Computed values

- Ni4 W1 (C2/m, No. 12): DFT (r2SCAN) density of states within about 0.4 eV of the Fermi level 0.966 states/eV per atom
- MgV2O4 (P3m1), Mn substituting for V (site 6 of 6), 1 in 12: r²SCAN+SOC density of states within about 0.4 eV of the Fermi level 0.390 states/eV per atom, net spin moment of the cell 26 μB, largest spin moment on one atom 4.388 μB, largest orbital moment on one atom, in size 0.045 μB
- Nb5TaGe4 (P4/m): DFT (LDA) (remark: doubtful: the average over energy may be far from the value at the Fermi level itself, and can even change the other way) density of states within about 0.4 eV of the Fermi level 0.582 states/eV per atom
- La2 Ni1 Pt1 Zn4 (Amm2, No. 38): mBEEF density of states within about 0.4 eV of the Fermi level 0.453 states/eV per atom
- Ni8 Pt1 V2 (C2/m, No. 12): WC density of states within about 0.4 eV of the Fermi level 1.157 states/eV per atom
- C1 In1 Zr3 (Pm-3m, No. 221): TM density of states within about 0.4 eV of the Fermi level 0.540 states/eV per atom
- La2 Mg2 O1 Sb2 (I4/mmm, No. 139): DFT (LDA) density of states within about 0.4 eV of the Fermi level 0.479 states/eV per atom
- Co1 Ni2 Pd1 (I-4m2, No. 119), neutral Ni-site vacancy (site 1 of 2), 32-atom cell: hybrid DFT (HSE06) (remark: doubtful: the cells may be in different spin or electronic states, so their differences needn't come from the stated change) density of states within about 0.4 eV of the Fermi level 0.309 states/eV per atom, spin polarisation near the Fermi level -41.43 %, net spin moment of the cell 32.7 μB, largest spin moment on one atom 2.321 μB
- Bi1 Hf2 Pd9 (P4/mmm, No. 123), neutral Pd-site vacancy (site 4 of 4), 24-atom cell: DFT (PBEsol) density of states within about 0.4 eV of the Fermi level 0.338 states/eV per atom
- Al4 Ta1 Ti1 (Cmcm, No. 63), neutral interstitial H atom, 36-atom cell: MS-PBEl density of states within about 0.4 eV of the Fermi level 0.432 states/eV per atom
- Bi1 Rh4 Sn3 Sr2 (P-4m2, No. 115), neutral Sr-site vacancy, 30-atom cell: DFT (r2SCAN) density of states within about 0.4 eV of the Fermi level 0.541 states/eV per atom
- Al2AsSb (C2/m): DFT (PBEsol) density of states within about 0.4 eV of the Fermi level 0.376 states/eV per atom